First-principles data

We ran PBEsol with the coupling to phonons on TiNb$_4$ [I4/m, #87] and found that its electronic specific heat coefficient γ is 48.23 mJ/(mol K²).